First-principles data

Task: estimate the DFT-HSE06 result for KInCl3 [R3].
Answer: computed minimum vertical band gap 3.376 eV